Simulation summary

## YBa2NbO6 (P4/mmm)
DFT (LDA) results
remark: doubtful: it includes the strain energy of another functional's geometry
ΔH_f: -3.4 eV/atom

## 1T-RhTe2 (P-3m1)
r2SCAN+rVV10 results
ΔH_f: -0.4 eV/atom

## Sr2SnTiO6 (Fm-3m)
DFT-PBEsol results
ΔH_f: -2.8 eV/atom

## HfSn3S2Se6 (P3m1)
DFT-r2SCAN results
remark: doubtful: it includes the strain energy of another functional's geometry
ΔH_f: -0.7 eV/atom

## KBiO2 (R-3m)
DFT-PBEsol results
remark: doubtful: it includes the strain energy of another functional's geometry
ΔH_f: -1.5 eV/atom

## Zn2Ta2O7 (Fd-3m)
DFT-r2SCAN results
remark: doubtful: it includes the strain energy of another functional's geometry
ΔH_f: -2.4 eV/atom

## VRuC (Pmma)
DFT-PBE results
ΔH_f: -0.1 eV/atom

## CaZnSeTe (R3m)
PET-MAD-S 1.6 (machine-learned potential) results
ΔH_f: -1.2 eV/atom

## cubic perovskite EuTiO3
DFT-PBEsol results
ΔH_f: -3.3 eV/atom

## TiVO4 (Pmn21)
DFT (LDA) results
remark: doubtful: it includes the strain energy of another functional's geometry
ΔH_f: -3.0 eV/atom

## Hf2Zr3N5 (I4/mmm)
SevenNet-0 (machine-learned potential) results
ΔH_f: -1.7 eV/atom

## NaRhVO4 (Pnma)
PBE+U results
ΔH_f: -1.9 eV/atom

## Ca2HfSnO6 (Amm2)
BLYP results
ΔH_f: -2.8 eV/atom

## AuInH4 (Cmmm)
SevenNet-0 (machine-learned potential) results
remark: doubtful: it includes the strain energy of another functional's geometry
ΔH_f: 0.3 eV/atom

## BiPb2TaO6 (Pmm2)
DFT-PBE results
ΔH_f: -1.7 eV/atom

## W5Mo2 (Fmmm)
SevenNet-0 (machine-learned potential) results
ΔH_f: 0.0 eV/atom

## ZrTa2C3 (C2/m)
MACE-MPA-0 (machine-learned potential) results
ΔH_f: -0.8 eV/atom

## HfVW2Si4 (Pmm2)
DFT-PBEsol results
ΔH_f: -0.2 eV/atom

## AlC (P63/mmc)
MACE-MPA-0 (machine-learned potential) results
ΔH_f: 0.4 eV/atom

## Li7TaS6 (R3)
DFT-PBE results
remark: doubtful: it includes the strain energy of another functional's geometry
ΔH_f: -1.2 eV/atom

## Mo3ReS5Se3 (P3m1)
r2SCAN+D3(BJ)-ATM results
ΔH_f: -0.8 eV/atom

## Hf2ZrVSe8 (P-3m1)
rVV10 results
ΔH_f: -1.1 eV/atom

## MoZrSe4 (P-6m2)
vdW-DF-cx results
ΔH_f: -0.9 eV/atom

## Pb2ZrHfO6 (P4mm)
rSCAN results
remark: doubtful: it includes the strain energy of another functional's geometry
ΔH_f: -2.7 eV/atom

## SnHg4SeTe4 (R3m)
PET-OMAD-S (machine-learned potential) results
ΔH_f: -0.1 eV/atom

## Bi2ScAlO6 (P-6m2)
DFT (LDA) results
ΔH_f: -2.5 eV/atom

## GdGaO3 (C2/m)
DFT-PBEsol results
ΔH_f: -2.7 eV/atom

## Cu2TeSe (P3m1)
DFT-PBEsol results
ΔH_f: 0.0 eV/atom

## TaNbN2 (Imm2)
optB88-vdW results
ΔH_f: -1.6 eV/atom

## InGaAl2Se6 (R3)
PW91 results
remark: doubtful: it includes the strain energy of another functional's geometry
ΔH_f: -0.6 eV/atom

## HfTa2MoC4 (Pmm2)
PET-OMAD-S (machine-learned potential) results
ΔH_f: -0.6 eV/atom

## SnC2O6 (C2)
DFT-PBEsol results
ΔH_f: -1.1 eV/atom